Calculated properties

[PBEsol+D3] In2GaAs3(100) surface in #119, film thickness 8.3 Å: conduction band minimum below the vacuum level = 3.86 eV
[HSE06 hybrid DFT] BiInBr6, v_Bi^{0} in a sheet, +2.4% in-plane biaxial strain, 32-atom supercell: conduction band minimum below the vacuum level = 5.61 eV
[DFT-LDA] MgZnSe2 in P63mc, (10-10) surface, 7.2 Å film: conduction band minimum below the vacuum level = 4.06 eV
[r²SCAN+D3(BJ)] LaSO in Cmce, (110) surface, 5.4 Å film: conduction band minimum below the vacuum level = 1.66 eV
[DFT (PBE)] GeSi5(100) surface in #119, slab thickness 3.9 Å, H-passivated: conduction band minimum below the vacuum level = 2.99 eV
[DFT (PBEsol)] GaSe, free-standing 2D crystal: conduction band minimum below the vacuum level = 4.11 eV
[DFT (PBEsol)] LiSi2N3(110) surface in #36, film thickness 13.8 Å: conduction band minimum below the vacuum level = 1.87 eV
[DFT (PBEsol)] beta-Ga2O3(001) surface, film thickness 16.9 Å: conduction band minimum below the vacuum level = 5.72 eV; vs measured: Ga2O3 (C2/m): electron affinity = 4 eV (approximate)